Calculated properties

Calculations on cubic K₂SiF₆ in Fm3̄m, No. 225 with r²SCAN+rVV10 yield a shear modulus of elasticity of 13 GPa and a Young's modulus E of 34 GPa.
With r²SCAN+rVV10, we obtain for KGaSi in P63/mmc a shear modulus of elasticity of 29 GPa and a Young's modulus E of 70 GPa.
With r²SCAN+rVV10, we obtain for LuKCs₂Cl₆ in Fm3̄m, No. 225 a shear modulus of elasticity of 10 GPa and a Young's modulus E of 26 GPa.